Computed values

HSE predicts that Rh3NiAl4 (space group P4/mmm) has a computed electronic band gap of 0.00 eV. PET-OMAD-S+D3(BJ) (machine-learned potential) gives ZrTeS₄ (space group No. 10) a volume of 21.6 Å³ per atom. GGA-PBEsol gives AgCu3 (space group C2/m) (+1.2% biaxial strain in the (001) plane) a volume of 12.9 Å³ per atom. r²SCAN predicts that MnRhAsO (space group No. 59) (uudd state) has a net magnetic moment μ of 0.00 μB per atom. GFN1-xTB (tight binding) predicts that ordered AlP₀.₂₅As₀.₇₅ (space group No. 38) has a Debye temperature Θ_D from the average sound velocity of 352.2 K. DFT-LDA predicts that Fe₃AlInSi₃ (space group No. 2) (+2% (001) biaxial strain) (remark: doubtful: the gap is so narrow that the bands may be crossed or inverted) has a computed lowest direct bandgap of 0.104 eV. rSCAN gives CdSnP2 (space group P-4m2) a strong-absorption edge at α = 10 × 10⁴ cm⁻¹ of 1.527 eV, a R at 589 nm of 31.31 %, an index of refraction n for 589 nm light of 3.333, an extinction coefficient at 589 nm of 0.796, an index of refraction n for 193 nm light of 1.464 and an extinction coefficient at 193 nm of 2.459. When CdSnP2 (chalcopyrite, I-42d) is measured, the refractive index is 3.1 (at 1600 nm). rev-vdW-DF2 predicts that HgSnS (space group No. 63) has a volume of 26.8 Å³ per atom.